Calculated properties

(010) WMoSiGe3 surface (space group Cm), d_slab = 6.5 Å by GGA-PBEsol -> N(E) within ~0.2 eV of EF 0.729 states/eV per atom
TaPt9Ga2 (space group P4/mmm), neutral N interstitial, 24-atom cell by GGA-PBEsol -> N(E) within ~0.4 eV of EF 0.449 states/eV per atom
(110) La3NOS2 surface (space group C2/m), d_slab = 7.8 Å by HISS+SOC -> calculated electronic band gap 3.13 eV
(010) V2Ru surface (space group Cmcm), d_slab = 12.6 Å by DFT-LDA -> N(E) within ~0.2 eV of EF 0.927 states/eV per atom
V11Ru (space group C2/m) by GGA-PBEsol -> a-axis lattice constant 7.254 Å, unit-cell parameter b 12.48 Å, lattice parameter c 4.193 Å
La3Ag3In (space group P-1) by HSE -> calculated electronic band gap 0.00 eV
(110) Ru4Ir4Co surface (space group I4/mmm), d_slab = 11.3 Å by HSE -> N(E) within ~0.2 eV of EF 0.804 states/eV per atom
NbW4S5Se5 (space group Cm) by r²SCAN+D3(BJ) -> mean interlayer d-spacing 6.290 Å